Crystal; System; Functional; Length of the new Sb-As bond in the product [Å]; Length of the new C-Al bond in the product [Å]
pristine AlAs(110); "reaction Sb(CH3)3(g) → Sb(CH3)2* + CH3* (dissociative adsorption; Sb(CH3)2 goes to the As atom and CH3 to the Al atom) at two bonded surface atoms (bare Al and bare As), slab area 1.36 nm² per cell"; r2SCAN+rVV10; 2.65; 1.96